Calculated properties

- NaLaHf2O6 (P4/mmm), under 6 GPa pressure: MACE-MPA-0 (machine-learned potential) atomic volume 13.4 A^3/atom
- ScBi2FeO6 (R3), +2.25% biaxial strain in the (0001) plane: DFT (PBEsol) (remark: not the ground state) computed bandgap energy 0.94 eV
- LuInN2 (P3m1): DFT (PBEsol) CBM effective mass 0.14 m₀
- HfVTi2O8 (Cmm2): SevenNet-0 (machine-learned potential) minimum optical phonon frequency ω_min at the Γ point (imaginary modes negative) -119.2 cm⁻¹